compound, system, method, remark, result
amorphous In-Ga-Zn oxide (In:Ga:Zn = 3:1:1), "O atom (bonded to 2 In and 2 Zn; 2.50 Å from the defect) at interstitial H (charge -1; as H on metal; nearest metals Zn at 1.6 Å, Zn at 1.7 Å, In at 2.6 Å, In at 2.7 Å and In at 3.5 Å)", HSE06 on r2SCAN geometries, such values missed their lab check; a learned potential made the glass; usually not the lowest form at this charge; includes a lasting rearrangement of the glass, ¹⁷O quadrupole coupling C_Q (eQV_zz/h) 2.57 MHz
amorphous In2O3, "O atom (bonded to 4 In; 3.46 Å from the defect) at interstitial H (charge +1; as a hydroxyl; nearest metals In at 2.6 Å, In at 2.6 Å, In at 2.7 Å, In at 3.1 Å and In at 3.3 Å)", LAK on r2SCAN geometries, "such values missed their lab check; a learned potential made the glass; the sign means little, as η is near 1", ¹⁷O quadrupole coupling C_Q (eQV_zz/h) 1.74 MHz
amorphous InGaZnO4 of low density (5.53 g/cm³), "O atom (bonded to 3 In; 2.65 Å from the defect) at an O vacancy (charge 0; the missing O was bonded to 2 In and 1 Ga; nearest metals In at 1.5 Å, Ga at 1.7 Å, In at 2.5 Å, Zn at 3.2 Å and In at 3.5 Å)", LAK on r2SCAN geometries, such values missed their lab check; a learned potential made the glass, ¹⁷O quadrupole coupling C_Q (eQV_zz/h) 5.17 MHz
amorphous 4:1:1 indium-gallium-zinc oxide, "O atom (bonded to 3 In at 2.03 to 2.20 Å), quenched sample no. 3, free of defects", r2SCAN with semicore states, such values missed their lab check; a learned potential made the glass, ¹⁷O quadrupole coupling C_Q (eQV_zz/h) 4.83 MHz
amorphous In-Ga-Zn oxide (In:Ga:Zn = 5:1:6), "O atom (bonded to 1 Ga and 3 Zn; 3.43 Å from the defect) at an O vacancy holding one H (charge +1; as H on metal; the missing O was bonded to 2 In and 2 Zn; nearest metals Zn at 2.0 Å, In at 2.2 Å, Zn at 2.2 Å, In at 2.3 Å and Ga at 3.7 Å)", HSE06 on r2SCAN geometries, such values missed their lab check; a learned potential made the glass, ¹⁷O quadrupole coupling C_Q (eQV_zz/h) -3.06 MHz
amorphous 3:1:2 indium-gallium-zinc oxide, "O atom (bonded to 1 Ga and 3 Zn; 3.12 Å from the defect) at an O vacancy (charge 0; the missing O was bonded to 2 In, 1 Ga and 1 Zn; nearest metals Ga at 1.5 Å, In at 1.9 Å, Zn at 2.0 Å, In at 2.6 Å and Ga at 3.0 Å)", r²SCAN, "such values missed their lab check; a learned potential made the glass; the sign means little, as η is near 1", ¹⁷O quadrupole coupling C_Q (eQV_zz/h) 3.00 MHz; asymmetry parameter of the nuclear quadrupole interaction 0.97
amorphous 1:4:1 indium-gallium-zinc oxide, "O atom (neighbours Ga at 1.86 Å (which has 4 O), Ga at 1.87 Å (4 O), Zn at 2.32 Å (5 O), In at 2.42 Å (4 O); 3.23 Å from the defect) at an O vacancy (charge 0; the missing O was bonded to 1 In and 1 Ga; nearest metals Ga at 1.6 Å, In at 1.7 Å, Ga at 2.8 Å, Zn at 3.0 Å and Ga at 3.7 Å)", HSE06 on r2SCAN geometries, such values missed their lab check; a learned potential made the glass, ¹⁷O quadrupole coupling C_Q (eQV_zz/h) 4.79 MHz; asymmetry parameter of the nuclear quadrupole interaction 0.55
amorphous 1:1:2 indium-gallium-zinc oxide, "O atom (bonded to 4 Zn at 1.90 to 1.97 Å), quenched sample no. 3, free of defects", LAK on r2SCAN geometries, such values missed their lab check; a learned potential made the glass, ¹⁷O quadrupole coupling C_Q (eQV_zz/h) -2.56 MHz